Simulation summary

vitreous La₂Si₂O₇, reaction Si-O + CH3OH → Si-OCH3 + H-O of one molecule with one Si-O bond, at one 1.63 Å bond picked for a low transition state and for a low product, with the attacked Si bonded to 4 O, and the leaving O to 1 Si and 2 La at angles of 100° and 130° to the bond, with the molecule beside it, before it reacts
functional: r2SCAN+rVV10
remark: a learned potential made the glass; other bonds change too
Bader charge on the attacked Si atom: 3.20 e
net atomic charge of the leaving O from Bader analysis: -1.55 e
net atomic charge of the molecule's O from Bader analysis: -1.24 e
Bader charge q(H) of the transferred atom: 0.65 e

diffusion of the pair of substitutional As and a vacancy on Si sites along the Σ9 (221)[1-10] symmetric tilt grain boundary in diamond-cubic Si, net charge 0 e
functional: DFT (PBEsol)
remark: not checked against measurements
segregation energy relative to the same defect in bulk Si (negative = favorable): -0.60 eV